| compound | case | functional | remark | shortest Zn–F bond length [Å] | maximum Zn–F bond length [Å] | internuclear distance of the zinc-oxygen bond [Å] | r(Zn_surf–Cl_ads) [Å] |
|---|---|---|---|---|---|---|---|
| wurtzite ZnO(10-10) fluorinated to 11.9 F/nm² | surface Zn atom (bonded to 2 F and O, and to Cl of the adsorbate; 1.3 Å below the adsorbate-free surface's top heavy atom) beside reacted BCl3 (split into BCl2 (on O) and Cl (on Zn)), coverage 0.75 × 10¹⁴ cm⁻² | r²SCAN+rVV10 | the surface is metastable, as it has a lower form; other products may be lower | 1.94 | 2.14 | 2.04 | 2.36 |